Calculated properties

[r2SCAN with HSE06 band edges] interface between TaB2 and Ge (001) (remark: this method failed its lab check): n-type SBH = 0.60 eV, p-type SBH = 0.05 eV
[r2SCAN+rVV10] Li (110)–Sc-terminated aluminium diboride-type ScB2 (0001) interface: ideal work of separation = 1.62 J/m2, W_ad (capped at 2γ_metal) = 1.10 J/m2, contact angle = 0 deg, interfacial separation = 2.81 Å
[r2SCAN+rVV10 with HSE06 band edges] Pt(111) on Mg-ended KMgF3(001) (cubic perovskite structure): n-type SBH = 5.66 eV
[r2SCAN+rVV10] cubic Co2MnSi (110)/tetragonal Pt3Ge (112): ideal work of separation = 3.83 J/m2, shortest film–substrate distance = 2.42 Å, contact potential difference = -0.30 eV
[r2SCAN+rVV10] trigonal Co2AlSi2 (11-20)/monoclinic Pt6Si5 (001): ideal work of separation = 3.25 J/m2, shortest film–substrate distance = 2.32 Å, contact potential difference = -0.22 eV
[r2SCAN with HSE06 band edges] interface between Lu3Si5 and H-terminated diamond (111) (remark: this method failed its lab check): n-type SBH = 4.62 eV, p-type SBH = 0.67 eV
[DFT-r2SCAN] interface between Zr2Si and Si (110), with segregated Sb: specific interfacial energy = 0.82 J/m2
[HSE06 with spin–orbit coupling] Zn0.3125Cd0.6875S/MgS0.875Se0.125 on GaAs(001): CBM of the second layer relative to the first layer = 1.162 eV, VBM of the first layer relative to the second layer = 0.719 eV, calculated band gap of the first layer = 2.353 eV, calculated band gap of the second layer = 4.234 eV
[r2SCAN+rVV10 with HSE06 band edges] In (101)–rock salt-type KCl (001) interface: n-type SBH = 2.89 eV
[r2SCAN+rVV10 with HSE06 band edges] trigonal La2O2S (0001) deposited on monoclinic Y2SiO5 (10-1): VBM of the film relative to the substrate = 1.52 eV, CBM of the film relative to the substrate = -0.96 eV
[r2SCAN with HSE06 band edges] interface between Ba and CdTe (001) (remark: this method failed a lab check: a barrier's change between two contacts on one III–V crystal; this method failed a lab check: a barrier's change between two nitrides or other such compounds on Si or Ge): n-type SBH = -0.60 eV, p-type SBH = 1.84 eV
[r2SCAN+rVV10 with HSE06 band edges] MoSe2/SnSb2Te4 heterobilayer: CBM of the top layer relative to the bottom layer = 0.608 eV
[r2SCAN+rVV10 with HSE06 band edges] P4/mmm TiAl(101) on I41/amd Mg2NF(100) (remark: this method failed a lab check: a barrier's change between two metals on one substrate): n-type SBH = 1.26 eV, p-type SBH = 2.41 eV
[r2SCAN+rVV10 with HSE06 band edges] Fm-3m GeTe(100) on P4/nmm CaHCl(001): VBM of the film relative to the substrate = 2.89 eV, CBM of the film relative to the substrate = -1.75 eV
[r2SCAN+rVV10] orthorhombic ZnSb (001)/β-Ba2TiO4 (001): ideal work of separation = 0.72 J/m2, shortest film–substrate distance = 2.00 Å, interface dipole potential = 3.29 eV
[r2SCAN+rVV10 with HSE06 band edges] Pm-3m SrMg(100) on I-42m Cu2CdGeSe4(001) (remark: this method failed a lab check: a barrier's change between two metals on one substrate): n-type SBH = 0.44 eV, p-type SBH = 0.39 eV